Calculated properties

[r2SCAN+rVV10] HgNdCsTe3 in Cmcm, no. 63 (remark: 4f moments left out): net moment = 0.00 μB per atom